DFT results

[DFT-r2SCAN] TiHfCN (Pmm2): formation enthalpy = -0.91 eV atom⁻¹
[PBEsol+D3] Mg3ZnSn2O8 (R-3m) (remark: doubtful: it includes the strain energy of another functional's geometry): formation enthalpy = -2.18 eV atom⁻¹
[MACE-MPA-0 (machine-learned potential)] In3Sb2 (P-3m1): formation enthalpy = -0.02 eV atom⁻¹
[r²SCAN+rVV10] MgTaCu2 (Fm-3m) (remark: doubtful: it includes the strain energy of another functional's geometry): formation enthalpy = 0.14 eV atom⁻¹
[DFT-PBEsol] Li2SnS3 (Imm2): formation enthalpy = -0.91 eV atom⁻¹
[PBEsol+D3(BJ)] Ba2AlBiO6 (Fm-3m) (remark: doubtful: it includes the strain energy of another functional's geometry): formation enthalpy = -2.41 eV atom⁻¹
[PET-OMat-S (machine-learned potential)] HfZn2Si (P4/mmm): formation enthalpy = -0.31 eV atom⁻¹
[LAK] In3BNP3 (Cm) (remark: doubtful: it includes the strain energy of another functional's geometry): formation enthalpy = -0.07 eV atom⁻¹